Simulation summary

Compound & Space group & System & Theory & Remark & Result \\
\hline
hexagonal TaWCo$_{6}$ & P$\bar{6}$m2 & -1% uniaxial strain along [0001] & EAM (force field) & - & average volume per atom 12.1 Å^3/atom \\
V3CrO8 & Cmmm & +0.5% biaxial strain in the (001) plane & hybrid DFT (HSE06) & - & net spin moment 0.42 Bohr magnetons per atom \\
tetragonal Mg$_{5}$ZnO$_{6}$ & P4/mmm & - & PBE+U+D3(BJ) & - & average volume per atom 9.4 Å^3/atom \\
monoclinic Ge$_{3}$Sn$_{2}$SiN$_{8}$ & Pm & +3% uniaxial strain along [100] & PET-OMat-S (machine-learned potential) & - & average volume per atom 13.9 Å^3/atom \\
rhombohedral YNbCS & R3m & - & optB88-vdW & doubtful: it includes the strain energy of another functional's geometry & enthalpy of formation -1.19 eV per atom \\
A15 Nb$_{3}$Ge & Pm$\bar{3}$n & - & TPSS & - & electronic DOS in a window of about ±0.2 eV centered on the Fermi energy 1.353 states/eV per atom \\
cubic B$_{4}$PN$_{3}$ & P$\bar{4}$3m & - & PET-MAD-S 1.6 (machine-learned potential) & - & enthalpy of formation -0.61 eV per atom \\
TaPt2Se4Te2 & C2/m & - & DFT (PBE) & - & electronic DOS in a window of about ±0.2 eV centered on the Fermi energy 0.681 states/eV per atom \\
AlBN2 & P3m1 & - & HSE03 & - & calculated minimum direct band gap 6.083 eV \\
monoclinic Pt$_{3}$S$_{2}$Se$_{4}$ & Cm & +2% uniaxial strain along [001] & DFT-LDA & - & electronic DOS in a window of about ±0.2 eV centered on the Fermi energy 0.198 states/eV per atom; ΔE vs. the undeformed cell 1.526 meV per atom; uniaxial stress (tension positive) 1.455 GPa \\
trigonal Cd$_{5}$ZnS$_{5}$Se & P3m1 & at 1 GPa & Stillinger-Weber (force field) & - & average volume per atom 24.0 Å^3/atom \\
WMoReS$_{6}$ & - & ultrathin sheet, -1.2% uniaxial strain in its plane, at right angles to a shortest lattice vector & DFT (r2SCAN) & - & a-axis lattice constant 3.191 Å; unit-cell parameter b 16.59 Å; average nearest-neighbor distance 2.384 Å; geometric thickness (center to center of the outermost atoms) 3.132 Å; shortest W–X distance (X in the first shell) 2.392 Å; first-shell W bond distance (max.) 2.417 Å \\